Task: estimate the HSE06-D3(BJ)//r2SCAN+rVV10 result for the reaction O-Pd(acac)* + HCOOH → O-Pd(O2CH)* + Hacac (co-reactant's ligand exchange; following O-H* + Pd(acac)2 → O-Pd(acac)* + Hacac; the grafted Pd is bonded to one O and one OH of the surface) on OH-terminated α-cristobalite SiO2(101) with 4.9 OH nm⁻² as single silanols (lateral cell size 1.63 nm²) (remark: r2SCAN+rVV10 missed its lab check on barriers; other bonds change too).
Answer: overall barrier for reaction and desorption, taken as the largest uphill energy difference from any earlier to any later state 1.96 eV